Task: estimate the LAK result for WCaSrO$_{5}$ (P1) (remark: doubtful: it includes the strain energy of another functional's geometry).
Answer: enthalpy of mixing ΔH$_{mix}$ from the C2 end members Ca$_{2}$WO$_{5}$ and Sr$_{2}$WO$_{5}$ 11.35 meV per atom